* Sr2SbTaO6 (Fm-3m, cubic), at 6 GPa: WC (remark: doubtful: it includes the strain energy of another functional's geometry) enthalpy relative to the R-3 phase 112.9 meV per atom